With r2SCAN+rVV10, we obtain for the removal of one surface atom as SiI2(g) on H-terminated Si(111) (one H per top Si atom) with 5.2 H per nm² replaced by I (surface unit cell of 1.15 nm²) (remark: not checked against measurements; an upper bound) a ΔE_removal at the most favorable site found, with any ligands drawn from the surface of 6.06 eV.